CdSnGeAsP (P1)
functional: r2SCAN+rVV10
net magnetic moment μ: 0.00 μB per atom

scheelite hafnium germanate
functional: r2SCAN+rVV10
bulk modulus: 244 GPa
measured: bulk modulus = 242 GPa

ZrCa₂Si₄O₁₂ (P2₁/m)
functional: DFT (r2SCAN)
rigidity modulus: 48 GPa
Young modulus: 123 GPa

CaY2O2 (I4/mmm), (105) surface
functional: r2SCAN+rVV10
E_vac − E_F: 3.04 eV